Computed values

AsCs$_{2}$PS$_{6}$ (space group Imm2) was studied in GGA-PBEsol, where its hole effective mass (harmonic mean over directions) equals 1.208 m_0, its Voigt–Reuss–Hill shear modulus equals 4.65 GPa, its Young's modulus (Voigt–Reuss–Hill average) equals 11.92 GPa, its ω$_{max}$(Γ) of the simulation cell equals 648.3 cm⁻¹, its energy of mixing ΔE$_{mix}$ (reference states: CsPS$_{3}$ and CsAsS$_{3}$, both in space group Immm) equals 1.019 meV atom⁻¹ and its Poisson's ratio ν$_{H}$ in the Hill approximation equals 0.281.
AsCa$_{2}$CdSb (space group Cmc2$_{1}$) was studied in r2SCAN meta-GGA, where its hole effective mass (harmonic mean over directions) equals 0.424 m_0 and its median optical excitation energy equals 3.477 eV.
InS$_{3}$Sc (space group P2$_{1}$/m) was studied in r2SCAN+D3(BJ), where its hole effective mass (harmonic mean over directions) equals 0.652 m_0.
Within r2SCAN meta-GGA, lanthanum lutetium oxide (space group P6$_{3}$/mmc) (remark: doubtful) is found to have a hole effective mass (harmonic mean over directions) of 2.758 m_0.
Within rVV10, an atomically thin sheet of digallium pentatelluride (space group Cmc2$_{1}$) (layer count 2) is found to have a hole effective mass (harmonic mean over directions) of 0.401 m_0.
Al$_{2}$S$_{2}$Se (space group I4$_{1}$md) was studied in WC, where its hole effective mass (harmonic mean over directions) equals 1.849 m_0.
An atomically thin sheet of hafnium disulfide (space group R$\bar{3}$m) (number of layers: 1) was studied in DFT-LDA, where its hole effective mass (harmonic mean over directions) equals 0.237 m_0.
Within rev-vdW-DF2, an atomically thin sheet of SSeW (space group Pmma) (layer count 4) is found to have a hole effective mass (harmonic mean over directions) of 0.793 m_0.
Within GGA-PBEsol, K2PbSnGeSe4 (space group Cm) (remark: doubtful) is found to have a hole effective mass (harmonic mean over directions) of 0.282 m_0.
Within r2SCAN meta-GGA, CsRbK2Na4Se4 (space group I4mm) is found to have a hole effective mass (harmonic mean over directions) of 1.328 m_0 and an energy of mixing ΔE$_{mix}$ (reference states: RbKNa$_{2}$Se$_{2}$ and CsKNa$_{2}$Se$_{2}$, both in space group P4mm) of 1.074 meV atom⁻¹.
Within SCAN+rVV10, AsCa$_{2}$H (space group P4/nmm) is found to have a hole effective mass (harmonic mean over directions) of 0.571 m_0.
AlGa$_{2}$N$_{4}$Sc (space group Pm) was studied in GGA-PBEsol (remark: doubtful), where its hole effective mass (harmonic mean over directions) equals 0.631 m_0.
Within GGA-PBEsol, BeCdHg$_{2}$Te$_{4}$ (space group I$\bar{4}$2m) is found to have a hole effective mass (harmonic mean over directions) of 0.089 m_0, a Voigt–Reuss–Hill shear modulus of 18.25 GPa, a Young's modulus (Voigt–Reuss–Hill average) of 48.35 GPa, a c$_{11}$ of 62.21 GPa, a c$_{12}$ of 38.61 GPa and a c$_{13}$ of 38.17 GPa.
BGeNaO$_{4}$ (space group I$\bar{4}$) was studied in mBEEF (remark: doubtful), where its hole effective mass (harmonic mean over directions) equals 2.705 m_0.
An atomically thin sheet of H$_{2}$ILa (space group R$\bar{3}$m) (layer count 2) was studied in DFT-LDA, where its hole effective mass (harmonic mean over directions) equals 1.075 m_0.
Within BEEF-vdW, Cd$_{2}$P$_{2}$Ra (space group P$\bar{3}$m1) is found to have a hole effective mass (harmonic mean over directions) of 0.157 m_0.